DFT results

According to r²SCAN, BaPb3O4 [No. 107] (on the lattice of SrPb3O4) (remark: without LO-TO splitting) has an ω_max(Γ) of 476 1/cm.
According to r²SCAN, CdPb3Te4 [No. 25] (on the lattice of CdHg3Te4) (remark: without LO-TO splitting) has an ω_max(Γ) of 179 1/cm.
According to GGA-PBEsol, Ti4Ta4CrMo [No. 2] (remark: without LO-TO splitting) has an ω_max(Γ) of 251 1/cm.
At the r²SCAN level, Hf2ZnN [No. 166] (remark: without LO-TO splitting) shows an ω_max(Γ) of 528 1/cm.